First-principles data

the gas-phase dissociation PhEt⁺ → CH2Ph⁺ + CH3 (parent molecule: ethylbenzene) was studied in ωB97M-V//ωB97X-D3(BJ) (remark: not checked against measurements), where its E_diss at 0 K equals 1.92 eV.
the gas-phase dissociation (SiMeCl2)2⁺ → SiMeCl2⁺ + SiMeCl2 (parent molecule: 1,1,2,2-tetrachloro-1,2-dimethyldisilane) was studied in ωB97M-V//ωB97X-D3(BJ) (remark: not checked against measurements), where its E_diss at 0 K equals 1.50 eV.